First-principles data

Compound; Space group; Theory; G [GPa]; E [GPa]
Fe5OsAl2; P-4m2; r²SCAN; 49; 136
ordered chalcopyrite ZnSnP2; -; r²SCAN; 44; 109